First-principles data

amorphous InGaZnO<sub>4</sub> with a low mass density of 4.75 g cm⁻³, O atom (bonded to 1 In and 2 Zn; 3.57 Å from the defect) at an O vacancy holding one H (charge -1; as H on metal; the missing O was bonded to 1 In, 1 Ga and 1 Zn; nearest metals In at 2.0 Å, Zn at 2.0 Å, Ga at 2.0 Å, Ga at 3.0 Å and Zn at 3.7 Å) / DFT-r2SCAN (remark: such values missed their lab check; a learned potential made the glass; it may ionize in a larger cell; metals trap two of the electrons, and in HSE06 such forms are almost never as stable as charge +1) / ¹⁷O quadrupolar coupling constant C_Q: 5.63 MHz / EFG asymmetry parameter η: 0.36
amorphous In-Ga-Zn oxide (In:Ga:Zn = 2:1:2), O atom (bonded to 1 In, 1 Ga and 2 Zn; 3.92 Å from the defect) at interstitial H (charge -1; as a hydroxyl; nearest metals Zn at 2.6 Å, In at 2.7 Å, In at 2.7 Å, Zn at 2.9 Å and In at 2.9 Å) / HSE06 on r2SCAN geometries (remark: such values missed their lab check; a learned potential made the glass; it may ionize in a larger cell; metals trap two of the electrons, and in HSE06 such forms are almost never as stable as charge +1) / ¹⁷O quadrupolar coupling constant C_Q: -2.27 MHz